First-principles data

Crystal & Theory & Remark & Energy at the top of the permeation barrier, measured from the gas-phase level [eV] \\
\hline
one H$_2$O molecule on freestanding 1H-MoS$_2$ monolayer with a one-ring vacancy cluster of three Mo and three S atomic columns & r2SCAN+rVV10 & r2SCAN+rVV10 missed its lab check on the few such cases measured; the empty sheet may be in a higher spin state; the gas bonds to the opening on its way, and may stay there; the molecule can also react with the sheet; only a gas that has settled in a well meets a barrier & -1.73 \\